We ran PBEsol ΔSCF on r2SCAN+rVV10 geometries on a surface Mo atom (bonded to 10 Mo, and to Mo of the adsorbate; level with the adsorbate-free surface's top heavy atom) beside reacted Mo(NtBu)2(NMe2)2 (split into C10H24MoN3 (on Mo) and C2H6N (on Mo)) on clean Mo(110) surface (coverage 0.65 per nm²) (remark: its lab check passed, but had no case like this; other products may be lower) and found that its Mo 3d5/2 XPS peak position on a Fermi-referenced binding-energy scale calibrated with one measured line is 227.70 eV and its E_B(Mo 3d5/2) − E_B(substrate Mo 3d5/2) is -0.20 eV.